KBa14GdNi16O32 in Pm by r2SCAN+U (remark: the magnetic order is undecided) => magnetic moment 0.11 μB/atom
orthorhombic calcium hafnate in Pnma by r²SCAN => magnetic moment 0.00 μB/atom
K2Zr6C3O6 in P-31m by r²SCAN => magnetic moment 0.00 μB/atom
SnGeTeS in R3m by r2SCAN+rVV10 => magnetic moment 0.00 μB/atom
Bi3PtGe2O11 in Pnnn by r²SCAN => magnetic moment 0.00 μB/atom
Eu3FeO6 in Cmc21 by r2SCAN+U => magnetic moment 1.30 μB/atom
La4O4TeF2 in I4/mmm by r²SCAN => magnetic moment 0.00 μB/atom
Hf3ZrCN3 in Pm-3m by r²SCAN => magnetic moment 0.00 μB/atom
beta-aluminum titanate in Cmcm by HSE06 => magnetic moment 0.00 μB/atom
LiAgF4 in I-4 by HSEsol => magnetic moment 0.00 μB/atom
CuZn10InS12 in P31m by r2SCANh => magnetic moment 0.00 μB/atom
Ca3AgAlAs2Se2 in P2/m by HSE06 => magnetic moment 0.00 μB/atom